Boltzmann equation in r²SCAN+rVV10, with Si's mass set to 72.6 predicts that InSiS3 in P-31m (temperature: 300, mass of: Si, mass: 72.6) has a directionally averaged κL at room temperature from the r2SCAN phonon BTE with one element's mass altered of 5.67 W/(m K), a maximum directional κL at room temperature from the r2SCAN phonon Boltzmann transport equation with one element's mass modified of 7.56 W/(m K), a κ_lat along the lowest-conductivity axis (T = 300 K, BTE, r²SCAN, mass of one atomic species changed) of 1.90 W/(m K), a κ_lat anisotropy ratio (max/min) at room temperature from the r2SCAN phonon BTE with mass substitution on a single element of 3.98, an isotopically pure average lattice thermal conductivity at room temperature (r2SCAN, BTE, one element's mass changed) of 5.69 W/(m K) and a r²SCAN BTE mode-averaged phonon linewidth normalized by frequency at room temperature with mass substitution on one element of 2.06 %.

r²SCAN gives Cu2GaTe3 (copper gallium telluride) in Cc a G of 21 GPa and a tensile modulus of 55 GPa.